At the PBEsol level, GeSiO4 (space group No. 65) shows a reciprocal of the direction-averaged inverse hole effective mass of 1.254 mₑ. At the PBEsol level, CSi3O8 (space group No. 12) shows a reciprocal of the direction-averaged inverse hole effective mass of 1.485 mₑ. At the PBEsol level, Ga4ZnMgO8 (space group No. 216) (remark: doubtful) shows a reciprocal of the direction-averaged inverse hole effective mass of 2.325 mₑ. At the PBEsol level, In2SrP2 (space group No. 194) (ε_[0001] = +3%, uniaxial) shows a reciprocal of the direction-averaged inverse hole effective mass of 0.096 mₑ, a strain energy per atom of 6.475 meV per atom and an applied uniaxial stress (σ > 0 for tension) of 2.727 GPa. At the PBE level, ScCu2GaO4 (space group P-3m1) (remark: doubtful) shows a reciprocal of the direction-averaged inverse hole effective mass of 1.338 mₑ. At the r²SCAN level, LiTlF4 (space group R-3m) shows a reciprocal of the direction-averaged inverse hole effective mass of 4.292 mₑ. At the PBEsol level, ZrHf3O8 (space group No. 65) (pressurized to 10 GPa) (remark: doubtful) shows a reciprocal of the direction-averaged inverse hole effective mass of 0.699 mₑ. According to PBEsol, LuLaO3 (space group No. 62) has a reciprocal of the direction-averaged inverse hole effective mass of 1.097 mₑ. At the PBE level, CdZn3S2Se2 (space group P3m1) shows a reciprocal of the direction-averaged inverse hole effective mass of 0.292 mₑ. At the mBJ level, In3BN4 (space group No. 8) shows a reciprocal of the direction-averaged inverse hole effective mass of 0.354 mₑ. At the TPSS level, LiHNb2O6 (space group No. 146) shows a reciprocal of the direction-averaged inverse hole effective mass of 1.716 mₑ. At the PBEsol level, GaInAl2O6 (space group No. 187) (remark: doubtful) shows a reciprocal of the direction-averaged inverse hole effective mass of 1.834 mₑ.